Computed values

monoclinic V₃MoB₄ (Pm, No. 6); optB88-vdW (remark: doubtful: it includes the strain energy of another functional's geometry); heat of formation -0.7 eV atom⁻¹